Formula; Space group; Case; Functional; Remark; Result
tetragonal ZrSiO4; No. 141; zirconium-site lanthanum, charge 0, spin 1/2, about C1 symmetry, nucleus: Si with 4 O at 1.61 to 1.66 Å, 2.86 Å from the atom with the most spin; DD-PBE0 on HSE06 geometries; "the defect's images may have set the spin's place; the isotropic part lacks core polarization"; "isotropic hyperfine constant a(²⁹Si) 12.8 MHz; anisotropic part b of the silicon-29 hyperfine interaction (where A∥ = a + 2b) -0.55 MHz"
α-quartz SiO2(0001) with 9.7 geminal silanols per nm², after adding 5.6 HF per nm²; -; one impact of a neutral 25 eV Ar atom, along the surface normal, aiming point 0.1 Å from the uppermost Si atom, trajectory missing O 3.1 Å above the top by 0.63 Å and H 2.6 Å above the top by 0.63 Å, 0 K slab; r2SCAN molecular dynamics; "not checked against measurements; one trajectory, not a mean"; "exit angle of the O2H4 (stretched, or already in pieces) (from the loose H3O and H2O) ejected from the front (from the normal) 51 degrees; exit angle of the H2O (loose before the impact) ejected from the front (from the normal) 34 degrees; angle of reflection θr of Ar relative to the normal 52 °; scattering angle of reflected Ar relative to the incident direction 128 °"